* low-density a-InGaZnO$_{4}$ containing one V_O, ρ = 4.75 g cm⁻³, 168-atom sample no. 3: HISS (remark: a learned potential made the glass; not checked against measurements) E$_{C}$ − ε(+2/0) with each charge state at its lowest-energy site 0.45 eV